Calculated properties

We ran r²SCAN on orthorhombic SrMnCO2 (space group Pmmm, #47) and found that its electronic density of states near the Fermi level (within about 0.4 eV) is 0.152 states/eV per atom and its maximum spin magnetic moment on a single atom is 2.593 μB.